Simulation summary

crystal, functional, remark, calculated band gap [eV], highest occupied level relative to the bulk valence band maximum [eV], lowest unoccupied level relative to the bulk CBM [eV]
Σ43 (335)[1-10] symmetric tilt grain boundary in diamond-cubic Si, DFT-HSE06, "from thin grains and few k-points, so it can be tenths of an eV off; may depend on the cell's size", 1.39, -0.12, 0.13